First-principles data

compound & symmetry & method & result & experimental value \\
\hline
B$_2$NU$_2$ & R$\bar{3}$m & r2SCAN & max. atomic moment 1.05 μB; volume magnetization μ$_{0M}$ 0.00 T; Fermi-level spin polarization magnitude 0.0 %; min(E$_{non}$-FM) − E$_{FM}$ -13 meV per magnetic atom & - \\
GeP & Cmmm & r²SCAN+D4 & ΔE$_f$ 0.23 eV per atom & GeP (C2/m): formation enthalpy = -21 kJ/mol (298.15 K) \\
Al$_2$O$_5$Ti & Amm2 & r²SCAN+rVV10 & atomic volume 10.2 Å³ per atom & - \\
AlCo$_3$Y$_2$ & R$\bar{3}$m & r2SCAN & magnetic moment per atom 0.66 Bohr magnetons per atom & - \\
B$_2$O$_6$RbTa & Cm & PBE & volumetric mass density 4.31 g/cc; cohesive energy (E$_{coh}$) 6.60 eV per atom & - \\
BiIO$_2$Pb & P4/mmm & HSE06 & magnetic moment per atom 0.00 Bohr magnetons per atom & - \\
MgNiCrO4 & Imma & r2SCAN & ΔE$_f$ -2.13 eV per atom & - \\
NpFe4P12 & Im-3 & HSE06 & computed VBM–CBM gap 0.63 eV & - \\
BaMgPoTe & I2$_1$2$_1$2$_1$ & HSEsol & atomic volume 37.3 Å³ per atom & - \\
CaCoSi & P4/nmm & r²SCAN+rVV10 & atomic volume 18.8 Å³ per atom & - \\
CuFHO & P2$_1$/c & r2SCAN & magnetic moment per atom 0.00 Bohr magnetons per atom & - \\
Cu2Co9O11 & P-1 & r2SCAN & ΔE$_f$ -1.00 eV per atom & - \\